{"formula": "tetragonal lithium aluminate (LiAlO2)", "sg": "I-42d, no. 122", "case": "(1 0 1) surface plane", "xc": "r2SCAN+rVV10", "surface energy per unit area [J/m²]": 1.84}
{"formula": "monoclinic Ac2PdSiO6", "sg": "P21/c, no. 14", "xc": "DFT (r2SCAN)", "magnetization M [μB/atom]": 0.00}